First-principles data

DFT (PBEsol) predicts that La2CuGeAl6 [P4mm, No. 99] has a bulk resistivity at room temperature of 28.9 uOhm cm.
DFT (PBEsol) gives RuO2 [P42/mnm, No. 136] a bulk resistivity at room temperature of 39.2 uOhm cm. In experiments on it, the resistivity is 50 μΩ cm (approximate value).
DFT (PBEsol) gives VNbCSn [P-3m1] a bulk resistivity at room temperature of 21.9 uOhm cm.
DFT (PBEsol) gives LaAl2C2 [P-3m1, No. 164] a bulk resistivity at room temperature of 17.9 uOhm cm.
DFT (r2SCAN) predicts that TiNb5N6 [P-62m, No. 189] has a bulk resistivity at room temperature of 35.1 uOhm cm.
DFT (r2SCAN) gives IrGa2 [Immm, No. 71] (with the lattice vectors of IrAl2) a bulk resistivity at room temperature of 39.0 uOhm cm.
DFT (PBEsol) predicts that ordered Ti0.5Hf0.5Ga3 [P4/mmm, No. 123] (with the lattice vectors of ScHfGa6) has a bulk resistivity at room temperature of 21.3 uOhm cm.
DFT (r2SCAN) predicts that MgScCu [Cmcm, No. 63] (with the lattice vectors of MgScPt) has a bulk resistivity at room temperature of 24.0 uOhm cm.
DFT (PBEsol) predicts that ordered Ta2CSi0.5Ge0.5 [P-6m2, No. 187] has a bulk resistivity at room temperature of 17.6 uOhm cm.
DFT (PBEsol) predicts that Ti3ZnN [P63/mmc, No. 194] has a bulk resistivity at room temperature of 21.9 uOhm cm.
DFT (r2SCAN) predicts that Y2ZrNiCu2Al3 [Amm2, No. 38] has a bulk resistivity at room temperature of 58.6 uOhm cm.
DFT (PBEsol) gives BaPtInSn2 [Imm2, No. 44] a bulk resistivity at room temperature of 30.0 uOhm cm.
DFT (PBEsol) predicts that Y3Al4Ge2 [P-62m, No. 189] has a bulk resistivity at room temperature of 85.0 uOhm cm.
DFT (r2SCAN) gives La2AgSi3 [P-6m2, No. 187] a bulk resistivity at room temperature of 58.0 uOhm cm.
DFT (PBEsol) predicts that V2MoAu [P4/nmm, No. 129] has a bulk resistivity at room temperature of 24.7 uOhm cm.
DFT (r2SCAN) gives W4GeSi7 [Pmm2] a bulk resistivity at room temperature of 11.9 uOhm cm.
DFT (r2SCAN) predicts that ZrV2Mo3 [Cmmm, No. 65] has a bulk resistivity at room temperature of 15.5 uOhm cm.
DFT (PBEsol) predicts that CaRhZn2 [R3m, No. 160] has a bulk resistivity at room temperature of 27.7 uOhm cm.
DFT (r2SCAN) predicts that ordered Nb0.5Ta0.5Al5 [P312, No. 149] has a bulk resistivity at room temperature of 44.2 uOhm cm.
DFT (r2SCAN) gives ZrPd3 [I4/mmm, No. 139] (with the lattice vectors of TaPd3) a bulk resistivity at room temperature of 8.0 uOhm cm.
DFT (PBEsol) predicts that Sc4CNO2 [I4/mmm] has a bulk resistivity at room temperature of 14.8 uOhm cm.
DFT (PBEsol) gives SrMgZn2Al2 [P-3m1, No. 164] a bulk resistivity at room temperature of 20.1 uOhm cm.
DFT (r2SCAN) predicts that Heusler AuAgZn2 (with the lattice vectors of ScAgZn2) has a bulk resistivity at room temperature of 10.7 uOhm cm.
DFT (r2SCAN) gives Ta2ZrGe6 [C222] a bulk resistivity at room temperature of 19.5 uOhm cm.
DFT (PBEsol) predicts that VWCN [P3m1] (+1.6% uniaxial strain along [11-20], other dimensions held) (remark: doubtful) has a bulk resistivity at room temperature of 23.4 uOhm cm.
DFT (PBEsol) predicts that Mo3C2 [C2/m] has a bulk resistivity at room temperature of 64.2 uOhm cm. When Mo3C2 (phase not stated) is measured, the resistivity is 49 μΩ cm (298 K).
DFT (PBEsol) gives Sr2Ag3 [Immm, No. 71] a bulk resistivity at room temperature of 17.1 uOhm cm.
DFT (PBEsol) gives CaCuSi3 [I4mm, No. 107] (with the lattice vectors of CaPtSi3) a bulk resistivity at room temperature of 15.4 uOhm cm.
DFT (r2SCAN) predicts that Mo2RuNi [I4/mmm, No. 139] has a bulk resistivity at room temperature of 9.5 uOhm cm.
DFT (PBEsol) predicts that Hf2GaN [R3m, No. 160] (P = 7.5 GPa) has a bulk resistivity at room temperature of 19.8 uOhm cm.
DFT (r2SCAN) gives TaNbVN3 [P-6, No. 174] a bulk resistivity at room temperature of 22.1 uOhm cm.
DFT (PBEsol) gives TaCuGe2 [P4/nmm, No. 129] (remark: doubtful) a bulk resistivity at room temperature of 62.0 uOhm cm.